DFT results

When Ga3PAs2 in Cc is calculated with DFT-r2SCAN, the smallest first-neighbour distance of phosphorus is 2.368 angstrom and the longest P–X distance (X = first-shell neighbor) is 2.379 angstrom.
We ran DFT-PBE on Al$_{2}$PAs in Cm and found that its smallest first-neighbour distance of phosphorus is 2.382 angstrom and its longest P–X distance (X = first-shell neighbor) is 2.405 angstrom.
We ran DFT-PBEsol on Al$_{4}$PAs$_{2}$Sb in Pm and found that its smallest first-neighbour distance of phosphorus is 2.359 angstrom and its longest P–X distance (X = first-shell neighbor) is 2.408 angstrom.
We ran DFT-PBEsol on Nb$_{4}$AsP$_{3}$ in C2 and found that its smallest first-neighbour distance of phosphorus is 2.508 angstrom and its longest P–X distance (X = first-shell neighbor) is 2.552 angstrom.